{"formula": "monoclinic MoO₃", "sg": "#6", "xc": "r2SCAN+rVV10", "calculated energy gap [eV]": 0.12, "observed": "MoO3 (Pnma): band gap 2.9 eV"}
{"formula": "LiTaO2F2", "sg": "Cmmm", "xc": "HSE06", "calculated energy gap [eV]": 5.56}
{"formula": "orthorhombic CaY₂HfO₆", "sg": "#35", "xc": "HSE06", "calculated energy gap [eV]": 3.04}
{"formula": "tetragonal CsLa₂I₅", "sg": "#127", "xc": "HSE06+D3", "calculated energy gap [eV]": 0.64}
{"formula": "ZnSiO₃ ilmenite", "xc": "GW (G0W0@r2SCAN)", "calculated energy gap [eV]": 6.90}
{"formula": "tetragonal KBe₂F₅", "sg": "#80", "xc": "HSE06", "calculated energy gap [eV]": 9.29}
{"formula": "Mn2TeO6", "sg": "P42/mnm", "xc": "r2SCAN+U", "calculated energy gap [eV]": 1.07}
{"formula": "NbO-type WN", "case": "spin-paired calculation", "xc": "r2SCAN", "calculated energy gap [eV]": 0.00}